NbSi2 (space group P6222), V_Nb–C complex, C at a site neighboring 4 Si / RPBE on rescaled r2SCAN geometries (remark: not checked against measurements) / vacancy trapping energy of interstitial carbon neglecting zero-point energy (positive when trapping is favorable): 0.93 eV / energy released when the vacancy captures an interstitial C atom (positive if exothermic, with r²SCAN zero-point correction): 0.92 eV
short-circuited Ir/o-Hf0.5Zr0.5O2/Ir heterostructure (polar Pca2_1 phase, all layers (111)-oriented), 6 cation planes thick, ordered alloy, fcc Ir strained to fit the film, abrupt single-domain model, polarization counted from cubic fluorite, with 1/2 O removed and 1/2 N added for each outermost cation at its top interface / LDA on r2SCAN+rVV10 geometries (remark: not checked against measurements; such voltages were far off in lab checks, mostly with the wrong sign) / built-in potential at zero displacement field (top minus bottom electron barrier): -0.28 V